Calculated properties

TlMnF3 (space group Pm-3m) | PBEsol | V/N: 14.9 Å^3/atom
orthorhombic C2H2N2Se (space group Pnma) | r2SCAN+rVV10 | V/N: 15.0 Å^3/atom
rhombohedral Sc4IrAg2Zn (space group R-3m), at a pressure of 12 GPa | r2SCAN | V/N: 17.0 Å^3/atom
TaNbMo2 (space group Pmmm), -2% biaxial strain in the (010) plane | HSE06 | V/N: 16.2 Å^3/atom
TaW7 (space group Immm) | GFN1-xTB (tight binding) | V/N: 16.7 Å^3/atom
cubic Hf4IrRh3As4 (space group P-43m) | PET-OMAD-S+D3(BJ) (machine-learned potential) | V/N: 17.8 Å^3/atom
trigonal SnPt2SSe5 (space group P3m1), -1.2% equibiaxial strain in (0001) | HSE06+D3 | V/N: 22.2 Å^3/atom
cubic TiCoBi (space group F-43m) | SCAN | V/N: 17.5 Å^3/atom